Ni(111) substrate under thermal ALD of Ni (Ni(dmap)2 dose, then O2), doses: 10 Pa for 2 s then 100 Pa for 10 s, with 5 s purges, dmap: 1-dimethylamino-2-propoxide
functional: a mean-field microkinetic model on rev-vdW-DF2 (worse than guessing on published processes)
remark: this model missed its lab check; the growth of metal is probably false, as such processes give oxides; may miss an oxide, with no Hubbard U; the model has no sink for the precursor's carbon, so any that stays limits growth; saturation is unsure, as dense layers rebuild the surface; no growth of Ni, with solid NiO favoured; that may be false, as this functional puts deposition too far uphill
net Ni loading per cycle at T = 100 °C: 0.00 atoms/nm²

thermal ALD of NiSi on Ni/Si-terminated NiSi(010) (axes b < a < c) from Ni(CH2CHCH2)Cp, then Si3H8, doses: 10 Pa for 2 s then 100 Pa for 10 s, with 5 s purges
functional: a mean-field microkinetic model on rev-vdW-DF2 (worse than guessing on published processes)
remark: this model missed its lab check; growth from the precursor alone may be false; the precursor already loosens a ligand as it lands; the model has no sink for the precursor's carbon, so any that stays limits growth; saturation is unsure, as dense layers rebuild the surface; no growth of NiSi, with solid C favoured; that may be false, as this functional puts deposition too far uphill; a gap in growth may be false, as a full layer can jam in the model
net Ni loading per cycle at T = 400 °C: 0.00 atoms/nm²
net Si loading per cycle at T = 400 °C: 0.00 atoms/nm²